BEEF-vdW predicts that SnGePt2O8 (No. 71) has a highest phonon frequency at q = 0 for the cell used in the calculation of 743.4 1/cm.
PET-OMAD-S (machine-learned potential) predicts that Pd6InSb (No. 139) has a highest phonon frequency at q = 0 for the cell used in the calculation of 189.6 1/cm.
EAM (force field) gives TiCuAg3Al (No. 38) a highest phonon frequency at q = 0 for the cell used in the calculation of 236.3 1/cm and a mixing enthalpy with respect to Cmmm TiCu4Al and Cmmm TiAg4Al of 25.00 meV atom⁻¹.
MACE-MPA-0 (machine-learned potential) gives BaAgCuSeS (No. 12) a highest phonon frequency at q = 0 for the cell used in the calculation of 356.8 1/cm.
r2SCAN predicts that Mn3CuIn4 (No. 139) (remark: not the ground state; doubtful) has a highest phonon frequency at q = 0 for the cell used in the calculation of 216.1 1/cm and a mixing enthalpy with respect to P4/mmm MnIn and P4/mmm CuIn of -6.141 meV atom⁻¹.
PET-OMAD-S (machine-learned potential) gives Ta3Ti3In2 (No. 107) a highest phonon frequency at q = 0 for the cell used in the calculation of 241.1 1/cm and a mixing enthalpy with respect to P4/mmm Ti3In and P4/mmm Ta3In of 73.74 meV atom⁻¹.
PBEsol gives La7Ac (No. 225) a highest phonon frequency at q = 0 for the cell used in the calculation of 97.65 1/cm, a ΔH_mix from the Fm-3m end members Ac and La of 5.222 meV atom⁻¹, a Poisson's ratio (Voigt–Reuss–Hill average) of 0.195, a longitudinal wave speed cL in a polycrystal of 2.820 km s⁻¹, a transverse wave speed cT in a polycrystalline solid of 1.736 km s⁻¹ and an elastic Debye temperature θD of 174.8 K.
PBEsol predicts that BaSrTiSnO6 (No. 216) has a highest phonon frequency at q = 0 for the cell used in the calculation of 783.4 1/cm, a modulus of rigidity (Hill average) of 101.4 GPa, an isotropic Young's modulus in the Voigt–Reuss–Hill (VRH) scheme of 253.2 GPa, a Poisson's ratio (Voigt–Reuss–Hill average) of 0.248, a longitudinal wave speed cL in a polycrystal of 6.960 km s⁻¹ and a transverse wave speed cT in a polycrystalline solid of 4.027 km s⁻¹.
PBEsol gives NaBa2Sr2Ta3O12 (Fmmm) a highest phonon frequency at q = 0 for the cell used in the calculation of 840.3 1/cm.
PET-OMat-S (machine-learned potential) gives Au3In3S3TeSe2 (No. 8) a highest phonon frequency at q = 0 for the cell used in the calculation of 216.8 1/cm and a mixing enthalpy with respect to R3m AuInSTe and R3m AuInSSe of 3.728 meV atom⁻¹.
MACE-MPA-0 (machine-learned potential) gives La4YSc3O12 (No. 2) a highest phonon frequency at q = 0 for the cell used in the calculation of 620.4 1/cm and a mixing enthalpy with respect to Pnma LaScO3 and Pnma LaYO3 of 11.62 meV atom⁻¹.
MACE-MPA-0 (machine-learned potential) predicts that Ba2Ir3RhGa10 (No. 8) has a highest phonon frequency at q = 0 for the cell used in the calculation of 308.2 1/cm.
SevenNet-l3i5 (machine-learned potential) gives Nb6Fe2CuNi (No. 42) a highest phonon frequency at q = 0 for the cell used in the calculation of 299.9 1/cm and a mixing enthalpy with respect to Fmmm Nb3FeCu and Fmmm Nb3FeNi of -4.673 meV atom⁻¹.
PET-MAD-S 1.6 (machine-learned potential) predicts that Mg2In4AlZnSn4 (No. 23) has a highest phonon frequency at q = 0 for the cell used in the calculation of 232.6 1/cm and a mixing enthalpy with respect to Ibam MgIn2ZnSn2 and Ibam MgIn2AlSn2 of -0.330 meV atom⁻¹.
MACE-MPA-0+D3(BJ) (machine-learned potential) predicts that CuAg3Hg2Si2Se4Te4 (C2) has a highest phonon frequency at q = 0 for the cell used in the calculation of 363.2 1/cm and a mixing enthalpy with respect to Aem2 Cu2HgSiSe2Te2 and Aem2 Ag2HgSiSe2Te2 of -6.733 meV atom⁻¹.
PBEsol predicts that rhombohedral sodium niobium oxide (No. 161) has a highest phonon frequency at q = 0 for the cell used in the calculation of 903.0 1/cm.